{"formula": "InN", "sg": "F-43m", "case": "(110) surface, 5.4 Å film", "xc": "PBE", "VBM depth below vacuum [eV]": 5.15}
{"formula": "InP", "case": "thin film exposing the (110) face, ca. 8 Å thick, outermost phosphorus exchanged for antimony", "xc": "PBE+D3", "VBM depth below vacuum [eV]": 4.24}
{"formula": "AlSc2N3", "sg": "I4/mmm", "case": "(001) surface, 19.6 Å film", "xc": "PBEsol", "VBM depth below vacuum [eV]": 2.89}
{"formula": "(1 0 0)-oriented AuPS4 surface", "sg": "I-4", "case": "film thickness 13.1 Å", "xc": "vdW-DF-cx", "VBM depth below vacuum [eV]": 5.86}
{"formula": "Ti2N2ClBr", "case": "neutral Cl on the Br site (ClBr) in a sheet, periodic cell with 24 atoms", "xc": "PBEsol", "remark": "doubtful", "VBM depth below vacuum [eV]": 6.17}
{"formula": "Ga3Al2Sb5", "sg": "R3m", "case": "(11-20) surface, 6.6 Å film", "xc": "LDA", "VBM depth below vacuum [eV]": 4.89}
{"formula": "(11-20)-oriented CdZn4S5 surface", "sg": "R3m", "case": "film thickness 7.7 Å", "xc": "PBE", "VBM depth below vacuum [eV]": 6.01}
{"formula": "(11-20)-oriented La2FeAlO6 surface", "sg": "R-3", "case": "film thickness 11.1 Å", "xc": "r2SCAN", "remark": "not the ground state", "VBM depth below vacuum [eV]": 5.49}
{"formula": "HfSSe", "case": "neutral S-on-Se antisite in a sheet, 36-atom cell", "xc": "r2SCAN", "VBM depth below vacuum [eV]": 6.21}
{"formula": "(0 0 1)-oriented orthorhombic LaGaO3 surface", "case": "film thickness 8.3 Å", "xc": "PBEsol", "VBM depth below vacuum [eV]": 6.03}
{"formula": "ZnCdO2", "case": "thin film exposing the (110) face, ≈9-Å-thick layer, film plane {100} in the underlying cubic frame, outermost Cd exchanged for Sr", "xc": "r2SCAN", "VBM depth below vacuum [eV]": 2.53}
{"formula": "InGaAsSb", "sg": "R3m", "case": "(11-20) surface, 4.3 Å film", "xc": "PBEsol", "VBM depth below vacuum [eV]": 5.06}
{"formula": "CdZnSe2", "sg": "R3m", "case": "(11-20) surface, 8.4 Å film", "xc": "PBE", "VBM depth below vacuum [eV]": 5.74}
{"formula": "(11-20)-oriented InAlCO surface", "sg": "P3m1", "case": "film thickness 3.4 Å", "xc": "PBE", "VBM depth below vacuum [eV]": 4.96}
{"formula": "(1 0 0)-oriented YSc2InN4 surface", "sg": "I4/mmm", "case": "film thickness 7.0 Å", "xc": "PBEsol", "VBM depth below vacuum [eV]": 3.78}
{"formula": "rokühnite (H4FeO2Cl2)", "case": "(1 1 0) slab, film thickness 17.3 Å", "xc": "PBE", "VBM depth below vacuum [eV]": 4.09}
{"formula": "W2MoS4Se2", "sg": "Cm", "case": "two-dimensional crystal, 2-layer-thick film", "xc": "optB86b-vdW", "remark": "doubtful", "VBM depth below vacuum [eV]": 5.28}
{"formula": "strontianite (SrCO3)", "sg": "Pnma", "case": "(0 1 0) slab, film thickness 10.3 Å", "xc": "HSE06", "VBM depth below vacuum [eV]": 7.28}
{"formula": "(1 1 0)-oriented GeSiO4 surface", "sg": "C222_1", "case": "film thickness 15.2 Å", "xc": "PBE+D3", "VBM depth below vacuum [eV]": 8.18}
{"formula": "Sb4Se3Te3", "sg": "C2/m", "case": "two-dimensional crystal, 1 ML", "xc": "PBE", "VBM depth below vacuum [eV]": 4.95}
{"formula": "AlNbN2Br2", "sg": "Pm", "case": "two-dimensional crystal, 1 ML", "xc": "vdW-DF-cx", "remark": "doubtful", "VBM depth below vacuum [eV]": 5.60}
{"formula": "(11-20)-oriented Hg5S3Se2 surface", "sg": "R3m", "case": "film thickness 8.5 Å", "xc": "LDA", "VBM depth below vacuum [eV]": 5.56}
{"formula": "(0001)-oriented NaMo3S3 surface", "sg": "P6_3/m", "case": "film thickness 8.9 Å", "xc": "LDA", "VBM depth below vacuum [eV]": 4.78}
{"formula": "(0 1 0)-oriented Ga6PAs5 surface", "sg": "Cm", "case": "film thickness 12.1 Å", "xc": "HSE06@PBE", "VBM depth below vacuum [eV]": 5.31}